Calculated properties

1. MnAu2Ga (space group Fm-3m), (110) surface, 6.7 Å film: HSE electron work function 4.58 eV
2. potassium pentavanadate (K3V5O14) (space group P31m): vdW-DF-cx calculated largest spacing between adjacent energy levels near the Fermi level 2.156 eV, calculated gap between the highest occupied and lowest unoccupied levels 2.156 eV
3. MnNiZn6 (space group P4/mmm): GGA-PBEsol calculated energy band gap 0.00 eV
4. Cd2Zn2S3Se (space group Amm2), In replacing Zn, 1/8 substitution: r²SCAN+SOC calculated largest spacing between adjacent energy levels near the Fermi level 1.264 eV, calculated gap between the highest occupied and lowest unoccupied levels 0.000 eV
5. TiRu5Si4 (space group P4/mmm), (101) facet, film thickness 5.8 Å: r²SCAN density of states within about 0.2 eV of the Fermi energy 0.595 states/eV per atom
6. Nb3Mo13 (space group Pm-3m), neutral Nb vacancy, supercell of 32 atoms, under molybdenum-rich conditions: r²SCAN formation energy 3.73 eV
7. Sr2NiCu (space group R3m): MACE-MPA-0 (machine-learned potential) G_Hill 12.97 GPa, Young's modulus (Voigt–Reuss–Hill average) 33.36 GPa, elastic stiffness constant C11 58.51 GPa, elastic stiffness constant C12 21.23 GPa, elastic stiffness constant C13 11.51 GPa, elastic stiffness constant C33 37.53 GPa
8. RbKN6 (space group I422): HSEsol directionally averaged hole effective mass (harmonic mean) 1.564 mₑ, max. Γ phonon freq. (computed cell) 2252 1/cm, ΔE_mix vs. I4/mcm KN3 and I4/mcm RbN3 4.197 meV/atom
9. KLi6IrO6 (space group R-3m), neutral O vacancy, 28-atom simulation cell: HSE density of states within about 0.4 eV of the Fermi energy 0.017 states/eV per atom, net spin magnetic moment per cell 4 Bohr magnetons, maximum local spin moment 1.207 Bohr magnetons
10. Hf4TiZn5 (space group P4/mmm), (110) facet, film thickness 6.8 Å: r²SCAN electron work function 4.32 eV
11. Ga2Al4AsSb5 (space group C2): DD-RSH-CAM calculated largest spacing between adjacent energy levels near the Fermi level 1.395 eV, calculated gap between the highest occupied and lowest unoccupied levels 1.395 eV
12. Sc3NiAu2 (space group P-3m1), (10-10) facet, film thickness 8.0 Å: r²SCAN surface energy σ 1.37 J/m^2
13. HfTiSnS6 (space group Cm), free-standing 2D crystal, 3 monolayers: HISS CBM effective mass 0.46 mₑ
14. Mo4CoGaSe7S (space group R3m): r²SCAN heat of formation -0.54 eV atom⁻¹
15. Zr4PtSi (space group P4/mcc), Ta replacing Zr, x_Ta = 12.5%: HSE density of states within about 0.4 eV of the Fermi energy 0.653 states/eV per atom
16. dicalcium plumbide (Ca2Pb) (space group Pnma): PET-OMat-S+D3(BJ) (machine-learned potential) volume per atom 30.4 Å³/atom
17. Nb2Ti3C5 (space group C2/m), (110) facet, film thickness 8.7 Å: HSE electron work function 3.45 eV
18. Ti2InAl (space group P4/mmm), (110) facet, film thickness 8.1 Å: GGA-PBEsol electron work function 4.12 eV
19. HfNbCSn, (10-10) film, about 8 Å thick, with Pb for the outermost Sn: DFT-LDA electron work function 3.87 eV
20. RuRh6Pd (space group P4/mmm), neutral Rh on the Pd site, 32-atom simulation cell: v2-sregTM density of states within about 0.4 eV of the Fermi energy 1.256 states/eV per atom
21. fluorite cerium dioxide, (111) facet, film thickness 9.3 Å: r²SCAN+D4 surface energy σ 0.99 J/m^2; vs experimental value: CeO2 (Fm-3m): mean surface energy = 1.16 J/m² (surface enthalpy, anhydrous surface, averaged over facets, calorimetry on nanoparticles)
22. Fr2NaAsBr6 (space group Fm-3m), (110) facet, film thickness 15.6 Å: GAM electron affinity (EA) 3.39 eV
23. Y2PtZn3 (space group Pmm2), In replacing Zn (next to 2 Pt and 1 Zn), 1/24 substitution: r²SCAN ΔE_sub 0.17 eV
24. CeOsSi3 (space group I4mm), neutral Si vacancy (5-fold site), 25-atom simulation cell: r²SCAN avg. 1NN radial relaxation around the defect (+ outward, − inward) 0.131 angstrom, maximum displacement of a host atom from its unrelaxed position 0.216 angstrom